Calculated properties

Boltzmann transport with scattering in proportion to the density of states (r2SCAN's bands fitted to HSE06's, with spin-orbit coupling) predicts that STe8 (C2, monoclinic) (temperature: 300, bands: hse06, doping: 19) has a thermopower at n = 10¹⁹ cm⁻³ and T = 300 K with a scattering rate proportional to the density of states of -61 μV K⁻¹ and a Seebeck coefficient at room temperature and a hole concentration of 10¹⁹ cm⁻³ (scattering rate proportional to the DOS) of 153 μV K⁻¹. Boltzmann transport with scattering in proportion to the density of states (r2SCAN's bands fitted to HSE06's, with spin-orbit coupling) predicts that Ga2N4SiZn (I-4, tetragonal) (temperature: 300, bands: hse06, doping: 19) has a thermopower at n = 10¹⁹ cm⁻³ and T = 300 K with a scattering rate proportional to the density of states of -109 μV K⁻¹ and a Seebeck coefficient at room temperature and a hole concentration of 10¹⁹ cm⁻³ (scattering rate proportional to the DOS) of 429 μV K⁻¹. Boltzmann transport with scattering in proportion to the density of states (r2SCAN's bands fitted to HSE06's, with spin-orbit coupling) predicts that Cu4KO4Tl3 (Cm, monoclinic) (temperature: 300, bands: hse06, doping: 19) has a thermopower at n = 10¹⁹ cm⁻³ and T = 300 K with a scattering rate proportional to the density of states of -175 μV K⁻¹ and a Seebeck coefficient at room temperature and a hole concentration of 10¹⁹ cm⁻³ (scattering rate proportional to the DOS) of 316 μV K⁻¹. Boltzmann transport with scattering in proportion to the density of states (r2SCAN's bands fitted to HSE06's, with spin-orbit coupling) predicts that β-Li3N (P6_3/mmc, hexagonal) (temperature: 300, bands: hse06, doping: 19) has a thermopower at n = 10¹⁹ cm⁻³ and T = 300 K with a scattering rate proportional to the density of states of -184 μV K⁻¹ and a Seebeck coefficient at room temperature and a hole concentration of 10¹⁹ cm⁻³ (scattering rate proportional to the DOS) of 410 μV K⁻¹. Boltzmann transport with scattering in proportion to the density of states (r2SCAN's bands fitted to HSE06's, with spin-orbit coupling) predicts that ordered Mg0.25Cd0.75Sb2 (C222, orthorhombic) (temperature: 300, bands: hse06, doping: 19) has a thermopower at n = 10¹⁹ cm⁻³ and T = 300 K with a scattering rate proportional to the density of states of -72 μV K⁻¹ and a Seebeck coefficient at room temperature and a hole concentration of 10¹⁹ cm⁻³ (scattering rate proportional to the DOS) of 103 μV K⁻¹. Boltzmann transport with scattering in proportion to the density of states (r2SCAN's bands fitted to HSE06's, with spin-orbit coupling) gives Co4LaSb9Sn3 (R3, rhombohedral) (temperature: 300, bands: hse06, doping: 19) a thermopower at n = 10¹⁹ cm⁻³ and T = 300 K with a scattering rate proportional to the density of states of -265 μV K⁻¹ and a Seebeck coefficient at room temperature and a hole concentration of 10¹⁹ cm⁻³ (scattering rate proportional to the DOS) of 25 μV K⁻¹. Boltzmann transport with scattering in proportion to the density of states (r2SCAN's bands fitted to HSE06's, with spin-orbit coupling) predicts that K2SbTl (Fm-3m, cubic) (temperature: 300, bands: hse06, doping: 19) has a thermopower at n = 10¹⁹ cm⁻³ and T = 300 K with a scattering rate proportional to the density of states of -119 μV K⁻¹ and a Seebeck coefficient at room temperature and a hole concentration of 10¹⁹ cm⁻³ (scattering rate proportional to the DOS) of 378 μV K⁻¹.